Q: What does r2SCAN molecular dynamics give for the recoil ejection of SiF3 from the surface of H-terminated Si(100)-(2×1) (one H per dimer atom) after addition of 3.4 HF per nm² (SiF<sub>3</sub> group with 1 Si–Si back-bond and its Si at 1.08 Å below the outermost atom, launched as a whole with 4.776 eV along the outward normal, 1.18 nm² surface cell, T = 0 K, single trajectory)?
A: The gain in potential energy (at 16.3 fs) is 0.66 eV, the gain in potential energy (at 34.3 fs) is 1.53 eV, the gain in potential energy (at 55.3 fs) is 2.42 eV, the gain in potential energy (at 85.3 fs) is 3.49 eV and the gain in potential energy (at 134.8 fs) is 4.13 eV.